Simulation summary

| formula | space group | case | method | remark | ionization energy [eV] | measured |
|---|---|---|---|---|---|---|
| BaAg2SnS2Se2 | #5 | (100) surface, 4.1 Å film | r2SCAN+SOC | - | 5.8 | - |
| SrTe2 | #140 | (100) surface, 13.8 Å film | WC | - | 4.6 | - |
| K2PtCl6-type K2TiCl6 | - | (111) surface, 5.6 Å film | TM | - | 6.9 | - |
| ordered Rb0.2K0.8F | #12 | (110) surface, 10.8 Å film | r2SCAN+D4 | - | 5.6 | - |
| InGa2As2Sb | #8 | (010) surface, 4.2 Å film | r2SCAN+D4 | - | 5.3 | - |
| Al2CO | #122 | (110) surface, 4.7 Å film | DFT (r2SCAN) | - | 4.9 | - |
| Ga3BN3P | P3m1 | (11-20) surface, 6.4 Å film | WC | - | 5.2 | - |
| CoCl3 | R-3 | sheet, 1 layer | DFT (r2SCAN) | - | 7.2 | - |
| hexagonal YH3O3 | P63/m | (0001) surface, 3.5 Å film | SCAN | - | 6.2 | - |
| pyrite-type PbO2 | - | (110) surface, 3.8 Å film | HSE12s | - | 8.5 | - |
| Ba2GeO2S2 | P21/m | (010) surface, 15.3 Å film | DFT (PBEsol) | - | 5.7 | - |
| GaAlS3 | - | neutral missing S atom (V_S) (next to 2 Al and 1 Ga) in a sheet, 20-atom cell | DFT (LDA) | doubtful | 6.0 | - |
| HfSn2S4Se2 | #12 | atomically thin sheet, 3 layers | HSE12s | - | 6.7 | - |
| InMnF3 | #40 | (100) surface, 4.1 Å film | hybrid DFT (HSE06) | not the ground state | 6.4 | - |
| Ca4GeS5 | - | (100)-oriented film, about 9 Å thick (on the ordered crystal's own axes), with Zn for the outermost Ca | hybrid DFT (HSE06) | - | 5.9 | - |
| CdTe | #62 | (110) surface, 7.9 Å film | PBEsol+D3(BJ) | - | 5.2 | CdTe (F-43m): ionisation energy = 5.78 eV ((110) face, photothreshold) |
| Ba2MgO3 | C2/c | (001) surface, 12.5 Å film | DFT (PBEsol) | - | 4.3 | - |
| ordered ZrSe1.5Te0.5 | - | atomically thin sheet | MS-B86bl | - | 5.1 | - |
| Y2O2BrI | #99 | atomically thin sheet, 1 layer | rVV10 | doubtful | 6.3 | - |
| ScOCl | #59 | atomically thin sheet, 1 layer | r2SCAN+D3(BJ) | - | 8.7 | - |
| MnPdO4 | #12 | atomically thin sheet, 2 layers | HISS | not the ground state | 9.9 | - |
| SnSSe | #15 | atomically thin sheet, 2 layers | HSE06+D3 | - | 6.9 | - |
| LaTiO3 | #12 | (001) surface, 5.8 Å film | AM05 | - | 1.9 | - |
| NiNb2S6 | C2/m | sheet, 2 layers | HISS | - | 6.2 | - |
| Rb2PdH2 | #139 | (001) surface, 12.7 Å film | hybrid DFT (HSE06) | - | 2.2 | - |
| SrTeO4 | #13 | (010) surface, 18.1 Å film | PBEsol+D3 | - | 5.4 | - |
| ZrSn2SSe5 | #8 | atomically thin sheet, 2 layers | DFT (LDA) | doubtful | 6.1 | - |
| SnTeS4 | #12 | atomically thin sheet, 1 layer | rVV10 | - | 6.2 | - |
| BiPO4 | #63 | (100) surface, 3.5 Å film | DFT (PBEsol) | - | 7.3 | - |
| PbAt2 | #166 | atomically thin sheet, 2 layers | TASK | - | 6.1 | - |
| ScSe2 | #2 | atomically thin sheet, 2 layers | rVV10 | - | 6.2 | - |
| Ag2SiSe3 | #36 | (100) surface, 12.0 Å film | DFT (PBEsol) | - | 5.4 | - |